DFT results

crystal, case, functional, remark, result
"a 2-atom Pd cluster on TiN(111), with a full layer of F in the places of the next N", "lowest form found, unreacted with the surface", DFT (PBEsol), the same calculation in r2SCAN+rVV10 missed its lab check; rests on an intact structure that is metastable against reacting with the surface; an idealized termination, "energy gain per atom on clustering of isolated adatoms (positive if clustering is favourable) -0.17 eV; energy required to detach a single atom from the cluster onto the bare surface as an isolated adatom -0.34 eV; E_f/atom, referenced to the bulk metal 3.62 eV; binding energy per atom relative to free atoms (positive = bound) 0.82 eV"
2-atom iron cluster supported on the bare (10-10) surface of wurtzite ZnO, "lowest-lying isomer found, unreacted with the support", r2SCAN+rVV10, this method missed its lab check; rests on an intact structure that is metastable against reacting with the surface, "energy gain per atom on clustering of isolated adatoms (positive if clustering is favourable) 0.27 eV; energy required to detach a single atom from the cluster onto the bare surface as an isolated adatom 0.54 eV; E_f/atom, referenced to the bulk metal 1.99 eV; binding energy per atom relative to free atoms (positive = bound) 2.90 eV"
a 2-atom Ir cluster on bare monoclinic ZrO2(-111), "lowest form found, unreacted with the surface", rev-vdW-DF2, the same calculation in r2SCAN+rVV10 missed its lab check; rests on an intact structure that is metastable against reacting with the surface, "energy gain per atom on clustering of isolated adatoms (positive if clustering is favourable) 1.12 eV; energy required to detach a single atom from the cluster onto the bare surface as an isolated adatom 2.24 eV; E_f/atom, referenced to the bulk metal 3.31 eV; binding energy per atom relative to free atoms (positive = bound) 4.39 eV"
a 6-atom Fe cluster on monolayer h-BN, "lowest form found, unreacted with the surface", HSE06+D3(BJ)//r2SCAN+rVV10, the same calculation in r2SCAN+rVV10 missed its lab check, energy gain per atom on clustering of isolated adatoms (positive if clustering is favourable) 1.54 eV; binding energy per atom relative to free atoms (positive = bound) 1.58 eV; dissociation energy into adsorbed 4-atom and 2-atom clusters 3.39 eV